Ag3BiTe3 (R-3)
functional: r2SCAN
density: 7.54 g/cm³
energy above competing phases: 30 meV/atom
cohesive energy: 2.66 eV/atom

rhombohedral GdPt₅Sb (R3̄, No. 148)
functional: r2SCAN
density: 16.23 g/cm³
energy above competing phases: 3 meV/atom
cohesive energy: 5.72 eV/atom
states at Fermi level: 0.41 per eV per atom

CrVO4-type FeVO₄, neutral vanadium vacancy defect (Va_V), V-rich
functional: r²SCAN+U
formation energy: 10.81 eV

orthorhombic HfTe₅ (Cmcm, No. 63), scheme: MBD-FI, parts: layers
functional: HSE06+MBD-FI (on r²SCAN+D4's structures)
exfoliation energy in HSE06+MBD-FI: 14.37 meV/Å²

monoclinic CuMgInTe₃ (Cm, No. 8), neutral tellurium vacancy defect (VTe)
functional: HSE06
change of the net moment by a vacancy: 0.00 μB

monoclinic Mg₈Sn₈Sb₁₅As (C2, No. 5)
functional: HSEsol
magnetic moment: 0.00 μB per atom

trigonal InGeSe₃ (P3̄1m, No. 162)
functional: r²SCAN+rVV10
density: 5.49 g/cm³
energy above competing phases: -42 meV/atom
cohesive energy: 3.47 eV/atom

orthorhombic TaNi₂TeSe(001) (Pnma, No. 62), spin-unpolarized
functional: r²SCAN+rVV10
work function: 4.65 eV